Within DFT (PBEsol), a 2D sheet of HfTe2 is found to have a density of states within about 0.2 eV of the Fermi level of 0.303 states/eV per atom.
Si5C3Ge2 in I-4m2 (+1.2% axial strain in the [001] direction) was studied in DFT-LDA, where its density of states within about 0.2 eV of the Fermi level equals 0.231 states/eV per atom.
InGaTe2 in I222 (biaxially strained by +1% in the (010) plane) was studied in DFT (PBE), where its volume equals 31.3 Å³ per atom.
Within PET-OMat-S (machine-learned potential), AsTe in Fm-3m (-0.5% biaxial strain in the (111) plane) is found to have a volume of 25.9 Å³ per atom.